compound; space group; system; method; result; experiment
Nb3Zr2W3; Immm; -; r2SCAN; "density 11.60 g cm⁻³; mean distance to the closest neighbouring atom 2.755 Å; unit cell dimension a 3.284 Å; b-axis lattice constant 4.753 Å; c-axis length 18.57 Å; mean Zr-site bond distance (CN = 14) 3.125 Å"; -
SnF4; C2/c; -; r2SCAN+D3(BJ); "density 5.918 g cm⁻³; mean distance to the closest neighbouring atom 2.014 Å; unit cell dimension a 6.583 Å; c-axis length 6.835 Å; β (conventional cell) 93.82 deg; mean Sn-site bond distance (CN = 4) 2.015 Å"; SnF4 (tetragonal, I4/mmm): density 4.78 g/cm³
Ta5Al3; I4/mcm; -; r2SCAN; "density 12.07 g cm⁻³; mean distance to the closest neighbouring atom 2.687 Å; unit cell dimension a 10.32 Å; c-axis length 5.098 Å; mean Al-site bond distance (CN = 10) 2.781 Å"; -
Mg2Zn3Se3Te2; R3m; -; r2SCAN; "density 4.606 g cm⁻³; mean distance to the closest neighbouring atom 2.552 Å; unit cell dimension a 4.213 Å; c-axis length 51.86 Å; mean Mg-site bond distance (CN = 4) 2.619 Å"; -
A15 V3Au; Pm-3n; -1% uniaxial strain along [110]; r2SCAN; "density 10.25 g cm⁻³; mean distance to the closest neighbouring atom 2.487 Å; minimum first-shell distance around V 2.413 Å; largest V–ligand distance in the first coordination shell 2.985 Å; mean lateral strain ε_lat 0.356 %"; -
Y3Co7Pt2; R-3m; -; PBEsol; "density 9.987 g cm⁻³; mean distance to the closest neighbouring atom 2.580 Å; unit cell dimension a 4.986 Å; c-axis length 24.78 Å; mean Pt-site bond distance (CN = 6) 2.566 Å"; -
Al6Sb5As; Cm; -; r2SCAN; "density 4.129 g cm⁻³; mean distance to the closest neighbouring atom 2.588 Å; unit cell dimension a 7.467 Å; b-axis lattice constant 12.94 Å; c-axis length 7.467 Å; β (conventional cell) 109.4 deg"; -
Ga2Al4AsBi5; P3m1; -; r2SCAN; "density 6.205 g cm⁻³; mean distance to the closest neighbouring atom 2.675 Å; unit cell dimension a 4.420 Å; c-axis length 21.63 Å; mean Bi-site bond distance (CN = 4) 2.730 Å"; -
Ti3Ni3PtAs4; Cm; -; r2SCAN; "density 7.477 g cm⁻³; mean distance to the closest neighbouring atom 2.410 Å; unit cell dimension a 8.016 Å; b-axis lattice constant 8.056 Å; c-axis length 6.849 Å; β (conventional cell) 125.1 deg"; -
CrRhF6; P-31c; -; r2SCAN; "density 4.920 g cm⁻³; mean distance to the closest neighbouring atom 1.925 Å; unit cell dimension a 4.819 Å; c-axis length 9.024 Å; mean Cr-site bond distance (CN = 6) 1.916 Å"; -
CoPt6Fe5; Cmmm; -; PBEsol; "density 15.64 g cm⁻³; mean distance to the closest neighbouring atom 2.637 Å; unit cell dimension a 3.794 Å; b-axis lattice constant 11.38 Å; c-axis length 7.421 Å; mean Fe-site bond distance (CN = 12) 2.666 Å"; -
ScSb2O4Cl; P4/mmm; -; r2SCAN; "density 5.487 g cm⁻³; mean distance to the closest neighbouring atom 2.288 Å; unit cell dimension a 3.681 Å; c-axis length 8.664 Å; mean Sc-site bond distance (CN = 8) 2.250 Å"; -